Simulation summary

B3LYP-D4/C-PCM with 12 explicit outer waters run on aqueous [Ni(S2O3)(H2O)5], octahedral, triplet, ligand bound by 1 S; ligand, in any protonation state: thiosulfate finished: mean bond length from Ni to the ligand's S = 2.466 Å, mean bond length from Ni to water = 2.119 Å, number of hydrogen bonds donated to the outer waters = 8, number of hydrogen bonds accepted from the outer waters = 8